- ordered InP0.2Sb0.8 (#160): DFT (LDA) (remark: doubtful) density of states N(E) averaged over approximately EF ± 0.2 eV 0.040 states/eV per atom
- GeS, atomically thin sheet: LAK (remark: doubtful) ionization potential 6.8 eV
- ordered SrI0.25Br1.75 (#8): DFT-r2SCAN (remark: doubtful) hole effective mass mh* harmonically averaged over directions 2.302 m_0
- c-BP, -1% uniaxial strain parallel to [110]: CHGNet 0.3.0 (machine-learned potential) strain energy per atom 0.202 meV per atom, uniaxial stress (+ tensile, − compressive) -0.596 GPa
- beta-brass (CuZn) (#221): DFT-PBEsol a-axis length 2.913 angstrom, density 8.659 g/cm3, mean nearest-neighbour (NN) spacing 2.523 angstrom; vs measured: a = 2.945 Å (CsCl type), density 8.32 g/cm³ (zhanghengite, calculated from X-ray cell)
- CuInF4 (#12): PBE+D3(BJ) (remark: doubtful) minimum optical phonon frequency ω_min at the Γ point (imaginary modes negative) -71.83 cm^-1
- ordered MoS0.75Te1.25 (#8), -2.4% uniaxial strain parallel to [010]: r²SCAN+rVV10 volume 23 Å^3/atom
- Co2Pd (P-3m1): LDA (VWN) density of states N(E) averaged over approximately EF ± 0.2 eV 0.868 states/eV per atom, average vF 3.785 10⁵ m/s, spin polarisation near the Fermi level -58.01 %, maximum atom-resolved spin moment 1.760 Bohr magnetons
- Cd4S3Te (P3m1): DFT-HSE06 calculated electronic band gap 0.8 eV
- HfNiSi (F-43m): DFT-PBEsol electron band mass 0.60 m_0
- MoZrS4 (#187): DFT-PBE calculated electronic band gap 0.0 eV
- BaSrTi2O6 (Fm-3m): DFT-PBEsol (remark: doubtful: the cells may differ in a second way, such as a distortion that only some of them made, so their differences needn't come from the stated change) calculated electronic band gap 1.8 eV; vs measured: Ba0.5Sr0.5TiO3 (alloy, Pm-3m): optical gap 3.05 eV (film, spin-coated at 5500 rpm on Si(100), annealed 850 C, reflectance Tauc plot)
- GeS2 (#137), (001)-plane biaxial strain: -3%: PET-MAD-S 1.6+D3(BJ) (machine-learned potential) strain energy per atom 16.86 meV per atom, average in-plane normal stress (+ tensile, − compressive) -4.197 GPa
- Zr2PbO3 (#187), at 9 gigapascals: DFT-PBEsol a-axis length 3.071 angstrom, unit cell dimension c 9.681 angstrom, density 9.194 g/cm3, mean nearest-neighbour (NN) spacing 2.280 angstrom, minimum distance from Pb to its nearest neighbors 2.800 angstrom, maximum distance from Pb to its first-shell neighbors 3.071 angstrom
- In3Sn (#65), +1.5% biaxial (010) strain at constant perpendicular cell length: DFT (LDA) (remark: without LO-TO splitting) highest phonon wavenumber at q = 0 (without LO–TO splitting) 110 cm^-1
- Janus SnSSe (#156): PET-MAD-S 1.6+D3(BJ) (machine-learned potential) volume 24 Å^3/atom